First-principles data

a-In–Ga–Zn–O with cation ratio In:Ga:Zn = 1:1:2, Zn atom (neighbours O at 1.87, 1.91 and 1.96 Å; nearest metal Ga at 3.02 Å; 2.51 Å from the defect) at an O vacancy with one H 2.2 Å away (charge 0; as H on metal; the missing O was bonded to 2 Ga and 1 Zn; the metals nearest to the vacant site are Ga at 1.9 Å, Zn at 2.5 Å, Ga at 2.7 Å, Zn at 3.1 Å and Zn at 3.2 Å) by HSE06 on r2SCAN geometries (remark: a learned potential made the glass; this form is never the stable one in HSE06) -> s-orbital spin population in the atom's PAW sphere 0.005 electrons, p component of the local spin magnetization in the PAW sphere 0.010 electrons, on-site d spin population (PAW sphere) 0.006 electrons
InGaZnO4 (amorphous, low density, 4.75 g/cm³), O atom (neighbours Zn at 1.90 Å (which has 2 O), Zn at 1.99 Å (4 O), In at 2.21 Å (6 O); 2.29 Å from the defect) at an O vacancy holding one H (charge 0; as H on metal; the missing O was bonded to 1 In and 3 Zn; nearest metals Zn at 1.8 Å, Zn at 1.9 Å, In at 2.1 Å, Zn at 2.3 Å and Zn at 3.4 Å) by HSE06 on r2SCAN geometries (remark: a learned potential made the glass; this form is never the stable one in HSE06) -> s-orbital spin population in the atom's PAW sphere 0.006 electrons, p component of the local spin magnetization in the PAW sphere 0.064 electrons